DFT results

| compound | space group | system | functional | remark | surface energy [J/m2] |
|---|---|---|---|---|---|
| NdCu9Sn4 | I4/mcm | (103) surface | r2SCAN | - | 1.05 |
| Ta11RuSi24 | No. 5 | (11-2) face | r2SCAN | - | 2.02 |
| MnFe3 | P4/mmm | (100) surface | r2SCAN | - | 2.16 |
| YCu2Sb2 | No. 63 | (151) face | r2SCAN | - | 0.77 |
| ZrCo2B2 | No. 139 | (103) face, non-spin-polarized | r2SCAN | - | 2.73 |
| alpha-Zn2V2O7 | C2/c | (011) surface | r2SCAN | - | 0.56 |
| CaB4 | No. 127 | (001) face | r2SCAN | - | 2.31 |
| NaHSO4·H2O | No. 9 | (100) face | r²SCAN+rVV10 | - | 0.37 |
| Zr5CuBi3 | No. 193 | (0001) face | r²SCAN+rVV10 | - | 1.53 |
| C6N4 | No. 14 | (11-2) face | r²SCAN+rVV10 | - | 0.17 |
| Sc2NbB6 | P6/mmm | (10-10) surface | r2SCAN | - | 3.22 |
| Bi5TiNbWO15 | No. 5 | (100) face | r2SCAN | - | 0.89 |
| Ca2LuNbO6 | No. 14 | (10-1) face | r2SCAN | - | 1.25 |
| AgZnInTe3 | Cm | (112) surface | r²SCAN+rVV10 | - | 0.41 |
| Ag4SnP10 | No. 160 | (0001) face | r2SCAN | - | 0.51 |
| La2Pd3Au4 | No. 63 | (001) face | r2SCAN | - | 1.01 |
| Rb3YO3 | C2/m | (110) surface | r2SCAN | - | 0.34 |
| Ba2TaO4 | No. 139 | (001) face | r2SCAN | - | 0.39 |
| cubic KAlO2 | - | (111) face | r2SCAN | - | 0.89 |
| kesterite-type Cu2ZnSnS4 | - | (213) face | r²SCAN+rVV10 | may be polar | 0.70 |
| Sc5AsSe4 | No. 166 | (10-17) face | r2SCAN | - | 0.70 |
| NdNiGe2 | Cmcm | (110) surface, no spin | r2SCAN | - | 1.22 |
| Cu9Au5 | No. 166 | (0001) face, differently terminated | r2SCAN | - | 0.99 |
| Sc4SnO | C2/c | (310) surface | r2SCAN | - | 1.32 |
| Ga5As3Te3 | No. 25 | (132) face | r2SCAN | - | 0.52 |
| Mn2Pd3 | No. 139 | (105) face | RPBE | - | 1.24 |
| ScCuSi | No. 189 | (11-20) face | r2SCAN | - | 1.86 |
| CaNbO3 | Pnma | (210) surface | PBEsol | - | 1.42 |
| IrZn4 | No. 87 | (121) face | PBEsol | - | 1.24 |
| Ba3Sn2 | No. 148 | (02-21) face | r²SCAN+rVV10 | - | 0.56 |
| ScNbNi2Sn2 | No. 122 | (111) face, non-spin-polarized | r2SCAN | may be polar | 2.01 |
| Zn2Sn2Sb3P | No. 5 | (100) face | r2SCAN | - | 0.57 |